First-principles data

Ba5Mg6 (P-6m2)
functional: HSE06
computed E_gap: 0.0 eV

Ga4BNAs4 (Imm2)
functional: SCAN+rVV10
electronic DOS in a window of about ±0.2 eV centered on the Fermi energy: 0.085 states/eV per atom

Li3AgI4 (Pmm2)
functional: HSE06
computed E_gap: 4.1 eV

ordered SnS0.5Se1.5 (P3m1), lattice fixed to that of W2SSe3
functional: r²SCAN+D3(BJ)
mean nearest-neighbor separation: 2.648 Å
average nearest-neighbor distance at the 6-coordinate Sn site: 2.666 Å